Calculated properties

With HISS, we obtain for a defect pair of a vacancy on the aluminum sublattice and a beryllium-for-aluminum substitution in aluminum nitride (AlN) (spin magnetic moments of 0 and 1 μB in charge states 0 and -1, respectively) (remark: the spin is unsure; may be a broken-symmetry spin state; such values missed their lab check) an emission linewidth at 0 K for electron capture by the 0 charge state of 0.41 eV and a spectral width of the emission at T = 0 K (h⁺ capture, initial q = -1) of 0.59 eV. Calculations on electron-impact cracking of GaHCl gas to GaCl⁺ + H + 2e⁻ with B2GP-PLYP-D3(BJ)//ωB97X-D3(BJ) (remark: not checked against measurements) yield a thermochemical threshold at 0 K of 10.74 eV. With r²SCAN, we obtain for Si-site Ge at a (001) planar stacking fault (SF) in titanium disilicide (TiSi₂) (No. 70) (1/4[110] translation, with b the shortest axis and c the longest) (remark: not checked against measurements) a segregation energy at the site closest to the fault plane (negative = bound) of -0.023 eV. Calculations on magnesium oxide (MgO) (No. 225) (shear plane (110), shear direction [001], remaining stresses zero) with r²SCAN yield a bond distance r_Mg–O (bond with the largest elongation, shear strain 17.5%) of 2.122 Å, a bond distance r_Mg–O (bond with the largest elongation, shear strain 21%) of 2.134 Å, a bond distance r_Mg–O (bond with the largest elongation, shear strain 24.5%) of 2.150 Å and a bond distance r_Mg–O (bond with the largest elongation, shear strain 28%) of 2.172 Å. With r²SCAN, we obtain for an O atom (bonded to 2 Ga and 1 Zn at 1.82 to 2.00 Å) in low-density non-crystalline InGaZnO₄ (mass density 4.75 g/cm³) (non-defective cell, melt-quench realization 7) (remark: such values missed their lab check; a learned potential made the glass; the sign means little, as η is near 1) a ¹⁷O NMR quadrupolar coupling parameter C_Q of -4.40 MHz and a quadrupolar asymmetry parameter ηQ of 0.92. With rev-vdW-DF2, we obtain for the elementary step CH₂NH* → CH₂N* + H* at the Al/Ni-terminated (110) surface of NiAl (remark: not checked against measurements) a reaction energy relative to isolated adsorbed species, without coadsorbate interactions of -0.32 eV. With RPBE, we obtain for a palladium-for-aluminum substitution in L12 scandium trialuminide (remark: not checked against measurements) a defect relaxation volume of -1.1 Å3, a (dE_f/dε_∥)_min over orientations, (001) biaxial strain, tension positive of -12 meV/%, an upper bound over defect orientations of the formation energy change per unit tensile biaxial strain in the (001) plane of 19 meV/%, a minimum ∂E_form/∂ε over orientations, uniaxial tension along [100] with lateral relaxation of -5 meV/% and a strain sensitivity of the defect formation energy under [100] uniaxial tensile stress, signed maximum over orientations of 21 meV/%. With HSE06 (relaxed in HSE06), we obtain for an interstitial O₂ molecule in amorphous In-Ga-Zn oxide (In:Ga:Zn = 1:3:2) (remark: a learned potential made the glass; not checked against measurements, and a related check on crystals missed) a standard deviation among sites neighboring voids of the 0/-2 charge-state transition level of 0.26 eV, a standard deviation among sites neighboring voids of the 0/-1 charge-state transition level of 0.36 eV and a standard deviation among sites neighboring voids of the -1/-2 charge-state transition level of 0.29 eV. Calculations on the band of the Si-C stretch of CH2 bonded to C and Si (mixed with the skeletal bend at Si bonded to C, two Cl and O; symmetric Si-O stretch of O bonded to two Si; one mode per cell) at the reacting site after the step O-H* + Si(nPr)Cl3 → O-Si(nPr)Cl2* + HCl on SiO₂(101) (α-cristobalite, 4.9 single silanols/nm²) (1.6 nm² surface cell) with GGA-PBEsol (remark: not checked against measurements; the product may have lower forms; rough, from few k-points) yield an IR band intensity per simulation cell (sum over both field directions parallel to the surface) of 64 km/mol. Calculations on a vacancy on the indium sublattice in indium phosphide (InP) (spin magnetic moments of 2 and 1 μB in charge states -1 and -2, respectively) with r²SCAN (remark: the same atoms are lower as another defect; the spin is unsure; from an extrapolated curve; such values missed their lab check) yield a Franck–Condon shift dFC in charge state -1, from the geometry of charge state -2 of 0.13 eV and a Huang-Rhys parameter for charge state -1, from the relaxed geometry of charge state -2 of 12. Calculations on ZrO₂ with the monoclinic P21/c crystal structure (in-plane cell vectors of the polar phase's (101) plane scaled by +3% biaxial strain, own orientation of lowest energy) with r²SCAN (remark: not checked against measurements) yield a mean static relative permittivity at constant strain of 20.5, a static permittivity normal to the film (at fixed strain, with its long axis at about 45° to the film's normal, its twofold axis in the film's plane and the normal within its obtuse angle) of 21.7, an average ion-clamped dielectric constant ε∞ of 4.98, an ε_min^S (static, smallest principal value) of 17.1, an ε2^S (static, ε1^S ≤ ε2^S ≤ ε3^S, principal values) of 21.2 and an ε_max^S (static, largest principal value) of 23.2. Calculations on a defect pair of a substitutional tin dopant and a substitutional aluminum dopant in silicon (Si) (charge-state-specific ground-state geometry) with r²SCAN yield a V_rel (q = 0) of 16.7 Å3, a rate of change of formation energy with (001) in-plane biaxial tensile strain at charge 0 of -128 meV/%, a strain derivative of the defect formation energy for uniaxial stress along [110] (tensile strain positive), charge state 0, minimum over defect orientations of -89 meV/% and a strain sensitivity of the defect formation energy under [110] uniaxial tensile stress, signed maximum over orientations (q = 0) of -31 meV/%.